crystal	space group	system	method	remark	result
NH3 adsorbate on a hydroxylated α-Al2O3(0001) surface with a bridging OH coverage of 15.3 per nm²	-	molecular adsorption, coverage 0.73 nm⁻²	rev-vdW-DF2//r²SCAN+rVV10	not checked against measurements	energy of adsorption, negative when adsorption is favorable -0.51 eV
Ru	Fm-3m	Hf replacing Ru at the coherent twin interface with (111) twin plane	RPBE on r²SCAN geometries	not checked against measurements	E_seg at the site nearest the fault plane, negative for binding 0.246 eV; E_seg at the most stable site near the fault, negative for binding -0.083 eV
h-BN	P63/mmc	interstitial H next to interstitial H, at the measured lattice, charge -1, spin 1/2, about C2h symmetry, nucleus: N with 3 B at 1.43 to 1.49 Å, 2.25 Å from the atom with the most spin, mean of 4 alike	HSE06	this charge is never the stable one	p-orbital spin population in the atom's PAW sphere 0.021 electrons
unsupported 8-cation-layer (011) slab cleaved from ferroelectric o-HfO2 (Pca21)	-	polar axis [001], H2O-covered surfaces (1 H2O/37 Å² each)	one-shot HSE06 on r²SCAN+rVV10 orbitals and geometries	not checked against measurements; includes the effect of the field from its faces' net charge	slab energy in excess of the bulk crystal and free H2O at 0 K, divided by the total area of both surfaces 0.926 J/m2; E_rel w.r.t. monoclinic P21/c bulk and H2O(g) at 0 K 340.2 meV per cation
zinc-doped Hf0.5Zr0.5O2 in the polar Pca2_1 phase, Zn on 3.12% of cation sites with compensating V_O on 1.56% of O sites	-	(001) film, +2% biaxial strain, one Zr16Hf15ZnO63 SQS	PBEsol	not checked against measurements	lattice constant a 5.341 Å; b lattice parameter 5.133 Å; unit-cell dimension along the c axis 5.010 Å
underdense amorphous InGaZnO4 of density 5.53 g/cm³	-	Zn atom (bonded to 5 O; 2.32 Å from the defect) at an O vacancy (charge +2; the missing O was bonded to 3 Ga and 1 Zn; nearest metals Ga at 2.1 Å, Zn at 2.3 Å, Ga at 2.4 Å, Ga at 2.4 Å and Ga at 3.1 Å)	LAK on r²SCAN geometries	such values missed their lab check; a learned potential made the glass; the sign means little, as η is near 1	⁶⁷Zn quadrupolar coupling constant C_Q 27.5 MHz
YMoC2	Pnma	structure optimized with r2SCAN, axes chosen so that c > a > b	HSE06	-	Sharvin conductance per unit area through the (001) plane 0.333 ×10¹⁵ S/m²; Sharvin conductance per unit area through the (100) plane 0.275 ×10¹⁵ S/m²; Sharvin conductance per unit area through the (010) plane 0.392 ×10¹⁵ S/m²; Sharvin conductance per unit area through the (110) plane 0.371 ×10¹⁵ S/m²; Sharvin conductance per unit area through the (101) plane 0.301 ×10¹⁵ S/m²; Sharvin conductance per unit area through the (011) plane 0.384 ×10¹⁵ S/m²
gas-phase dissociative ionization e⁻ + GaF3(py) → GaF3 + pyridine⁺ + 2 e⁻	-	py: pyridine	B2GP-PLYP-D3(BJ)//ωB97X-D3(BJ)	not checked against measurements	thermodynamic threshold (T = 0 K) 10.93 eV
methylated amorphous SiO2 with 2.8 Si-CH3/nm² and 1.4 OH/nm² (model of SiOCH)	-	(1,3-cyclohexadiene)(p-cymene)ruthenium adsorbed on a full inhibitor layer of (dimethylamino)trimethylsilane (bound by SiMe3(NMe2) + H* → SiC3H9* + C2H7N; 0.7 per nm²), surface cell area 1.45 nm², p = 10 Pa	transition-state theory on rev-vdW-DF2//r²SCAN+rVV10	not checked against measurements; one patch of a glass that a learned potential made; the slab may have a lower form; with estimated vibrations	log10 θ_mol,eq (fractional, non-reactive) at 250 °C -8.9
pair of bare Mo(110) and, as its reference, amorphous SiO2 with 4.1 OH/nm²	-	initial uptake of triethylaluminium after the inhibitor aniline (100 Pa; a layer with a one-molecule gap in each cell wherever it stays), p_precursor = 10 Pa	transition-state theory on optB88-vdW//r²SCAN+rVV10 (no better than guessing on published processes)	r2SCAN+rVV10 missed its lab check on sticking probabilities; first steps on ideal surfaces, not a film's selectivity; one patch of a glass that a learned potential made; the slab has a lower form; this approach missed its lab check on selectivity; uptake on Mo(110) may be too high	log10 uptake rate on Mo(110) minus log10 uptake rate on SiO2 at 150 °C 0.0
Cl at the Σ13 (431)[-111] symmetric tilt grain boundary in fcc Cu	-	1.02 solute atoms per nm²	RPBE	the same calculation in r2SCAN missed its lab check	impurity segregation energy at its preferred segregation site, relative to its preferred site in bulk copper (negative if bound) -1.04 eV
one hafnium atom on an unsupported, defect-free monolayer of 1H-WSe2	-	-	rev-vdW-DF2 on r²SCAN+rVV10 geometries	the same calculation in r2SCAN+rVV10 missed its lab check; the highest hop lies on one face, not in the crossing	energy of the transition state for crossing the sheet, with the free atom as zero -1.30 eV
gas-phase reaction ZrCp2(NMe2)2 → ZrCp2(NMe2) + NMe2	-	-	ωB97M-V//PBE0-D3(BJ)	not checked against measurements	reaction enthalpy for bond cleavage at 298 K 284.4 kJ/mol; Gibbs free energy of reaction at 298 K and 1 bar 224 kJ/mol; Gibbs free energy of reaction at 500 K and 1 bar 184 kJ/mol; Gibbs free energy of reaction at 700 K and 1 bar 144 kJ/mol
amorphous InGaZnO_x (In/Ga/Zn molar ratio 1/3/6)	-	O atom (bonded to 2 Ga and 1 Zn; 3.38 Å from the defect) at interstitial H (charge -1; as a hydroxyl; nearest metals Zn at 2.4 Å, Zn at 2.5 Å, Ga at 2.8 Å, Ga at 2.9 Å and Zn at 2.9 Å)	HSE06 on r²SCAN geometries	such values missed their lab check; a learned potential made the glass; it may ionize in a larger cell; metals trap two of the electrons, and in HSE06 such forms are almost never as stable as charge +1	C_Q(¹⁷O) 5.80 MHz
MnCl2(10-14)	-	reaction Mn(CH3)* + Cl* + CH4(g) → Mn(CH3)2* + HCl(g) at a top Mn atom (originally bonded to 5 Cl), 1.58 nm² cell	ωB97M-V//r²SCAN+rVV10	not checked against measurements; a state may be metastable	ΔE_rxn for the ligand-uptake step 2.70 eV
otherwise clean Si(001)-(2×1) with one subsurface C atom directly below the reaction site	-	reaction SiH3* → SiH2* + H* (decomposition of an adsorbed fragment; the group's H moves to a surface Si atom that is three or more bonds from its site, and its Si atom bonds to a surface Si atom that is two bonds from its site) at the two atoms of one dimer (Si-SiH3 and Si-H), in-plane supercell area 2.36 nm²	r²SCAN+rVV10	a state with two lone dangling bonds may have a lower, spin-polarized form	H-Si internuclear distance across the new bond in the optimized product structure 1.49 Å; length of the newly formed Si-Si bond in the product 2.38 Å
monoclinic Ga2O3	-	C substitutional on O neighboring a C substitutional on O, minimum-energy configuration at every charge state	HSE06	the supercell may bias an open shell's anisotropy; not checked against measurements	algebraically smallest eigenvalue of P_ij, the elastic dipole tensor, in the -1 charge state with E_F at the valence-band edge (positive if the crystal expands) 0.5 eV; middle principal elastic dipole moment at charge -1, Fermi level at VBM (sign convention: positive expands the crystal) 12.1 eV; elastic dipole tensor, max. principal value (q = -1, E_F at VBM, > 0 for expansion) 12.9 eV
layered hexagonal AlN alloyed with Gd (33.3% of the cation sublattice), flat layers imposed	-	0% biaxial strain relative to the wurtzite phase's (0001) plane, one Al32Gd16N48 SQS cell	HSE06 on r²SCAN+rVV10 geometries	not checked against measurements; 4f levels left out	valence band maximum relative to that of the wurtzite film, aligned at the anions 0.61 eV; E_CBM − E_CBM(wurtzite film), aligned at the anions -0.43 eV
amorphous InGaZnO_x (In/Ga/Zn molar ratio 5/1/6)	-	O atom (neighbours Zn at 1.97 Å (which has 5 O), In at 2.04 Å (6 O), In at 2.15 Å (5 O), Zn at 2.41 Å (5 O)), defect-free, melt-quenched sample 4	HSE06 ΔSCF on r²SCAN geometries	not checked against measurements; a learned potential made the glass	O 1s core-level shift (CLS) from the mean O binding energy in the pristine film 0.00 eV
an O vacancy near the interface of amorphous HfO2 on amorphous In2O3	-	0.6 Å into the amorphous In2O3 from interface 1, total charge +1, reaction: H in the O vacancy → the vacancy + H on a nearby anion	r²SCAN	one path at one site in one model; the products have a lower arrangement; not checked against measurements	backward barrier 1.17 eV; reaction energy ΔE_r (E_FS − E_IS) -0.05 eV
amorphous Si3N4 with 4.3×10¹⁴ cm⁻² NH2 and 4.3×10¹⁴ cm⁻² NH	-	reaction N-H* + MoOF4 → N-MoOF3* + HF at a full inhibitor layer of acetylacetone (enol) (bound by Hacac + NH2* → C5H7O2* + NH3; 3.4 per nm²), less one molecule per cell,, in-plane cell area 1.16 nm²	rev-vdW-DF2//r²SCAN+rVV10	not checked against measurements; its edge-sharing tetrahedra may be unusually reactive; one patch of a glass that a learned potential made; the slab has a lower form	transition-state energy relative to the separated reactants 0.75 eV; activation energy E_a referenced to the adsorbed state 1.82 eV; E_TS(inhibited) − E_TS(uninhibited), each at its best site 1.34 eV; reaction energy to the fully separated products, referenced to the separated reactants 0.10 eV
the gas-phase dissociative ionization e⁻ + GeMe(OMe) → GeMe⁺ + OCH3 + 2 e⁻	-	-	B2GP-PLYP-D3(BJ)//ωB97X-D3(BJ)	not checked against measurements	thermodynamic threshold (T = 0 K) 10.87 eV
gas-phase dissociation Ru(iPrCp)2 → Ru(iPrCp) + iPrCp	-	-	r²SCAN-D4//ωB97X-D3(BJ)	not checked against measurements	ΔE_diss(0 K) 5.87 eV
Al/Ir-terminated IrAl(110) with one Ir atom 0.3 Å below the surface replaced by Ru	-	-	rev-vdW-DF2	-	Ru height above the topmost atoms of the clean surface -0.23 Å; off-site relaxation distance of ruthenium 0.02 Å; nearest Ru–Al separation 2.49 Å; nearest Ru–Ir separation 2.99 Å; partial charge on Ru from Bader analysis -1.59 e; largest host-lattice atomic displacement u_max 0.03 Å
NO* + * → N* + O* on Ni/Si-terminated NiSi(111), with * a surface site	-	-	RPBE//rev-vdW-DF2	-	forward activation barrier from the adsorbed reactant 0.16 eV
Ca-alloyed BaZrO3 perovskite with 2 Ca on the Ba sublattice per 8 formula units	-	orthorhombic Pmm2, single special quasirandom structure, stress-free, pseudocubic axes a ≤ b ≤ c	LDA	the same calculation in r2SCAN+rVV10 missed its lab check; the perovskite cell's tilts and polarity may come from its cation order; the cell is polar, so this may be a frozen ferroelectric's response	a-axis soft-mode frequency 59 cm-1; soft-mode frequency along the b axis 144 cm-1; soft TO mode frequency for E ∥ c 83 cm-1; relative weight of the soft mode in the phonon part of the permittivity (E ∥ a) 0.25; soft-mode fraction of the ionic dielectric tensor component ε_ion,bb 0.24; relative contribution of the soft mode to the lattice dielectric constant along c 0.19
layered hexagonal Al0.67Sc0.33N alloyed with La (8.33% of the cation sublattice), flat layers imposed	-	-1% biaxial strain relative to the wurtzite phase's (0001) plane, one Al28Sc16La4N48 SQS cell	LDA	not checked against measurements	film energy relative to the wurtzite-type film 317.9 meV per formula unit
wurtzite GaN with Zn on 25% of the cation sites and Si on 25% of the cation sites	-	stress-free, one quasi-random Ga24Zn12Si12N48 cell, lowest unconstrained path found for polarization reversal in 48 formula units	PBEsol	not checked against measurements	activation barrier for ferroelectric switching 104.4 meV per formula unit
bare (10-10) face of AlN	-	Si atom (bonded to 2 N and 2 C) of intact adsorbed SiMe2(NMe2)2, at a coverage of 1.08/nm²	PBEsol ΔSCF on r²SCAN+rVV10 geometries	its lab check passed, but had no case like this; at best metastable, as a reacted form is lower	Si 2p3/2 BE (vs. E_vac of the adsorbate-free surface, one-point calibration to experiment) 107.42 eV
Al substituting for one Mo atom at a depth of 4.4 Å in Mo(110)	-	-	rev-vdW-DF2	this method missed its lab check on pure metals	Al_Mo defect formation energy with chemical potentials from solid Al and solid Mo -0.55 eV
Nb	Im-3m	1/2⟨111⟩ 71° mixed dislocation, Burgers vector 1/2⟨111⟩, line along ⟨111⟩, glide plane (110), dipole array with cores 23 Å apart	PBEsol	not checked against measurements	dislocation core energy per unit length (core radius r_c = b) 0.352 eV/Å; dislocation energy per unit length, including core and elastic contributions 0.620 eV/Å; prelogarithmic factor Kb²/4π 0.165 eV/Å; ΔV/L of the dislocation 1.4 Å³/Å
gas-phase reaction TeCl → Te + Cl	-	-	r²SCAN-D4//PBE0-D3(BJ)	spin-orbit coupling is treated only roughly	reaction enthalpy for bond cleavage at 298 K 268.9 kJ/mol